1. amorphous-phase SiO₂, one CO molecule, at one cell's bottleneck, in a ring of 8 Si and 8 O atoms, centred 2.08 Å from the nearest atom of the undisturbed glass, closest contact O to O 2.57 Å, at the transition state: r2SCAN+rVV10 (remark: a learned potential made the glass) ω_harm of the guest (highest mode, fixed host) 2160 1/cm, harmonic wavenumber ν̃ of the 2nd highest guest mode in a rigid glass matrix 270 1/cm, 3rd highest harmonic frequency from the guest-only partial Hessian 250 1/cm, harmonic vibrational frequency of the guest's 4th highest mode with the glass atoms frozen 200 1/cm, harmonic vibrational frequency of the guest's 5th highest mode with the glass atoms frozen 160 1/cm